Computed values

| Crystal | Symmetry | System | Functional | Remark | Result | experiment |
|---|---|---|---|---|---|---|
| orthorhombic Ag-Au-In compound Ag3Au3In | Ama2 | start: r²SCAN | G₀W₀@r2SCAN | - | hot-electron lifetime at 2 eV (G0W0) 13.9 fs; electron inelastic mean free path λ at 2 eV in the G0W0 approximation 12.9 nm; τh at 2 eV (G₀W₀) 16.5 fs; G0W0 hole inelastic mean free path at 2 eV 12.8 nm; electron inelastic mean free path λ at 5 eV in the G0W0 approximation 3.3 nm | - |
| orthorhombic lanthanum tantalate (LaTaO4) | Pna21 | temperature: 300 | Boltzmann equation in r2SCAN | - | average lattice thermal conductivity at 300 K (r2SCAN) 2.21 W/(m·K); r2SCAN BTE phonon thermal conductivity κph in the direction of poorest heat conduction at 300 K 1.45 W/(m·K); highest-to-lowest directional ratio of lattice thermal conductivity κl at 300 K obtained by solving the BTE with r2SCAN force constants 2.04; mean relative phonon linewidth at 300 K (r2SCAN) 3.1 %; wave-like tunneling fraction of the lattice thermal conductivity at 300 K from the Boltzmann transport equation with r2SCAN 33.00 % | - |
| monoclinic ordered CdSbAs0.25P0.75 | C2 | (001) face | r²SCAN | - | surface formation energy 0.38 J/m2 | - |
| rhombohedral sodium indium selenide NaInSe2 | R-3m | - | r2SCAN+rVV10 | - | ΔHf -1.01 eV/atom | - |
| cubic platinum gallium silicide Pt3Ga3Si4 | Im-3m | - | r²SCAN | - | G 75 GPa; modulus of elasticity in tension 194 GPa | - |
| monoclinic CaDy3WMn3B16 | Pm | - | r²SCAN | 4f moments left out; the magnetic order is undecided | net spin moment 0.16 Bohr magnetons per atom | - |
| rhombohedral Ba6Cu3Sn3SbTe16 | R3c | temperature: 300 | Boltzmann equation in r2SCAN | - | mean κ_lat at T = 300 K obtained by solving the phonon Boltzmann equation with r2SCAN force constants 0.44 W/(m·K); r2SCAN BTE phonon thermal conductivity κph in the direction of poorest heat conduction at 300 K 0.41 W/(m·K); highest-to-lowest directional ratio of lattice thermal conductivity κl at 300 K obtained by solving the BTE with r2SCAN force constants 1.19; mean relative phonon linewidth at 300 K (r2SCAN) 5.2 %; relative coherence contribution to the lattice thermal conductivity at 300 K (r2SCAN) 36 % | - |
| rock-salt lithium iodide | - | - | r2SCAN+D4 | - | net spin moment 0.00 Bohr magnetons per atom | - |
| MgNi3O7 | R-3 | (0001) surface, no spin | r²SCAN | - | surface formation energy 0.38 J/m2 | - |
| orthorhombic magnesium nickel oxide Mg2NiO4 | Imma | - | r2SCAN+U | - | density ρ 4.05 g/cm^3; energy above the convex hull of competing phases 95 meV atom⁻¹ | - |
| Li3BO | Immm | (013) surface | r²SCAN | - | surface formation energy 0.39 J/m2 | - |
| orthorhombic ordered CsIn0.5Ga0.5O2 | Pbca | temperature: 300 | Boltzmann equation in PET-MAD, on a structure that the potential relaxed and DFT didn't | - | τ_4ph⁻¹/τ_tot⁻¹ for heat-carrying phonons at T = 300 K (machine-learned potential, Boltzmann equation) 29.1 %; cutoff MFP giving half of the total lattice thermal conductivity at 300 K by the BTE with a machine-learned force field 5.5 nm; MLIP lattice thermal conductivity in the a direction at 300 K from the phonon BTE 0.86 W/(m·K); lattice thermal conductivity along the b axis at 300 K from the Boltzmann transport equation with a machine-learning potential 0.70 W/(m·K); c-axis lattice thermal conductivity at 300 K from the Boltzmann transport equation with a machine-learned potential 0.84 W/(m·K) | - |
| cubic ordered Ga0.25Al0.75As | P-43m | (210) face | r²SCAN | - | surface formation energy 1.01 J/m2 | - |
| rhombohedral GST124 (GeSb2Te4) | R3m | - | r2SCAN+rVV10 | - | density ρ 6.30 g/cm^3; energy above the convex hull of competing phases 15 meV atom⁻¹; cohesive energy Ec 2.91 eV/atom | GeSb2Te4 (stable, layered, R-3m): density 6.467 g/cm³ (calculated from lattice parameters) |
| tetragonal magnesium vanadium oxide Mg4VO5 | I4/mmm | temperature: 300 | Boltzmann equation in PET-OMat, on a structure that the potential relaxed and DFT didn't | - | off-diagonal fraction κOD/κL at 300 K (phonon Boltzmann transport, MLFF) 2.79 %; τ_4ph⁻¹/τ_tot⁻¹ for heat-carrying phonons at T = 300 K (machine-learned potential, Boltzmann equation) 10.4 %; cutoff MFP giving half of the total lattice thermal conductivity at 300 K by the BTE with a machine-learned force field 28.3 nm; MLIP lattice thermal conductivity in the a direction at 300 K from the phonon BTE 24.41 W/(m·K); lattice thermal conductivity along the b axis at 300 K from the Boltzmann transport equation with a machine-learning potential 24.41 W/(m·K); c-axis lattice thermal conductivity at 300 K from the Boltzmann transport equation with a machine-learned potential 16.63 W/(m·K) | - |
| triclinic copper titanate (CuTiO3) | P-1 | - | r²SCAN | - | maximum local magnetic moment 0.66 μ_B; μ_0M_s 0.00 T; energy advantage of parallel spin alignment over the best alternative arrangement -10 meV per magnetic atom | - |
| tetragonal sodium copper gallium telluride NaCuGa2Te4 | I-42m | - | r²SCAN | - | density ρ 5.01 g/cm^3; energy above the convex hull of competing phases 85 meV atom⁻¹; cohesive energy Ec 2.92 eV/atom | - |
| Zn5Be4Fe3Si6O24 | P1 | - | r2SCAN+U, Reuss's bound at 300 K | - | Reuss-averaged bulk modulus at 300 K from r2SCAN with a Hubbard U correction 139.6 GPa | - |
| hexagonal indium monotelluride (InTe) | P63/mmc | (10-12) face | r2SCAN+rVV10 | - | work function Φ 4.41 eV | - |
| orthorhombic platinum tin sulfide PtSnS | Pca21 | temperature: 300 | Boltzmann equation in PET-MAD, on a structure that the potential relaxed and DFT didn't | - | isotropic average of the lattice thermal conductivity κl at 300 K from MLP-based BTE calculations 16.05 W/(m·K); lattice thermal conductivity along the most conductive direction at 300 K from the Boltzmann transport equation with a machine-learned potential 17.16 W/(m·K); lattice thermal conductivity along the least conductive direction at 300 K (BTE, machine-learned potential) 13.86 W/(m·K); ratio of maximum to minimum directional lattice thermal conductivity at 300 K from the Boltzmann transport equation with a machine learning interatomic potential 1.24; directionally averaged lattice thermal conductivity κL of the isotopically pure crystal at 300 K from the phonon BTE with an ML potential 16.73 W/(m·K); MLIP-predicted mean relative line width of the phonon modes at 300 K from the Peierls-Boltzmann equation 0.30 % | - |
| orthorhombic lanthanum copper oxide La2Cu2O5 | Pna21 | temperature: 300 | r2SCAN+U | - | Γ_4ph/Γ_total of heat-carrying phonons at 300 K (r2SCAN+U, BTE) 4.0 %; r2SCAN+U BTE phonon MFP at 50% thermal conductivity accumulation at 300 K 74.7 nm | - |
| cubic strontium lanthanum telluride SrLa3Te4 | Pm-3m | - | r2SCAN+rVV10 | - | theoretical bandgap energy 0.00 eV | - |
| cubic germanium nitride (Ge3N4) | I-43d | - | r²SCAN | - | density ρ 5.77 g/cm^3; energy above the convex hull of competing phases 58 meV atom⁻¹; cohesive energy Ec 4.50 eV/atom | Ge3N4 (phase not stated): density 5.25 g/cm³ (300 K) |
| rhombohedral ordered KNaSnSbI0.5Br0.5 | R3m | temperature: 300 | r2SCAN+rVV10 | - | phonon thermal conductivity along the c axis at 300 K from r2SCAN Boltzmann transport calculations 0.66 W/(m·K) | - |
| Ti2Be2C3 | P-3m1 | - | r²SCAN | - | density ρ 4.09 g/cm^3; energy above the convex hull of competing phases 3 meV atom⁻¹; cohesive energy Ec 6.36 eV/atom; electronic DOS g(EF) 0.08 per eV per atom | - |
| tetragonal Nd-Bi compound Nd2Bi | I4/mmm | (110) face | r2SCAN+rVV10 | - | surface formation energy 1.02 J/m2 | - |
| Sc6IrO12 | R-3 | - | HSE06, on the structure from r2SCAN, of the electrons alone, at long wavelengths | - | optical anisotropy Δn 0.061; refractive index 2.288 | - |
| tetragonal molybdenum aluminum germanide MoAlGe2 | P42/mnm | - | r²SCAN | - | G 58 GPa; modulus of elasticity in tension 149 GPa | - |
| rhombohedral SiBCP | R3m | - | r2SCAN+rVV10 | - | atomic volume 11.2 Å³ per atom | - |
| RhB | P63/mmc | (10-13) surface | r²SCAN | - | surface formation energy 2.15 J/m2 | - |
| Ca2PtInGaAs3 | P-3m1 | - | r2SCAN+rVV10 | - | incompressibility 68 GPa | - |
| CsLiMg3Bi2Se | Aem2 | (100) surface | r2SCAN+rVV10 | may be polar | surface formation energy 0.57 J/m2 | - |